DFT results

Task: estimate the r2SCAN meta-GGA result for half-Heusler MgPtSn.
Answer: rigidity modulus 36 GPa and Young's modulus (Y) 98 GPa